Simulation summary

Crystal & Case & Method & Remark & Mean adsorption energy per adsorbate (negative if bound) (0.7 per nm²) [eV] & Mean adsorption energy per adsorbate (negative if bound) (1.4 per nm²) [eV] & Mean adsorption energy per adsorbate (negative if bound) (2.1 per nm²) [eV] & Mean adsorption energy per adsorbate (negative if bound) (2.7 per nm²) [eV] \\
\hline
an adlayer of N(CH3)3 on Al-terminated θ-CuAl2(001) & 1.46 nm² cell & optB88-vdW//rev-vdW-DF2 & not checked against measurements & -1.04 & -0.99 & -0.96 & -0.93 \\